DFT results

According to r2SCAN+rVV10, Pb2GeS4 in P21/c has a modulus of rigidity of 12.6 GPa, an elastic modulus of 32.9 GPa, a Poisson's ratio σ of 0.31, a theoretical density of 5.72 g/cm3, a bulk modulus of 25.4 GPa and a universal elastic anisotropy index of 2.3.
At the DFT (r2SCAN) level, rhombohedral Pt6NiLa2B in No. 166 shows a modulus of rigidity of 49.9 GPa, an elastic modulus of 135 GPa, a Poisson's ratio σ of 0.36, a theoretical density of 13.9 g/cm3, a bulk modulus of 155 GPa and a universal elastic anisotropy index of 0.94.
At the r2SCAN+U level, tetragonal VInMgO4 in No. 76 shows a modulus of rigidity of 67.6 GPa, an elastic modulus of 178 GPa, a Poisson's ratio σ of 0.31, a theoretical density of 5.13 g/cm3, a bulk modulus of 160 GPa and a universal elastic anisotropy index of 0.30.
According to r2SCAN+rVV10, TlNdSe2 in R-3m has a modulus of rigidity of 24.5 GPa, an elastic modulus of 61.8 GPa, a Poisson's ratio σ of 0.26, a theoretical density of 6.92 g/cm3, a bulk modulus of 43.1 GPa and a universal elastic anisotropy index of 0.93.